## K2Cu2TeO6 (space group C2/m)
r2SCAN+U results
average K Bader charge: 0.86 e
average Cu Bader charge: 1.18 e
average Te Bader charge: 3.35 e
average O Bader charge: -1.24 e

## C13H7F6N5 (space group C2/c)
r2SCAN+rVV10 results
average C Bader charge: 0.59 e
average H Bader charge: 0.13 e
average N Bader charge: -0.90 e
average F Bader charge: -0.68 e

## Sr2InN (space group P21/m)
r2SCAN+rVV10 results
average Sr Bader charge: 1.34 e
average In Bader charge: -0.71 e
average N Bader charge: -1.96 e

## BaCa2Cu (space group Cmcm)
DFT-r2SCAN results
average Ba Bader charge: 0.79 e
average Ca Bader charge: 0.81 e
average Cu Bader charge: -2.34 e